Computed values

* AlAs0.6875Sb0.3125/Al0.9375Ga0.0625P on GaAs(001): HSE06 + SOC band offset CBM(second layer) − CBM(first layer) -0.371 eV, band offset VBM(first layer) − VBM(second layer) 0.952 eV, calculated energy gap of the first layer 1.29 eV, calculated energy gap of the second layer 1.87 eV